Computed values

We ran PBE0 on Ge2CO6 (space group C222) and found that its calculated energy gap is 6.2 eV.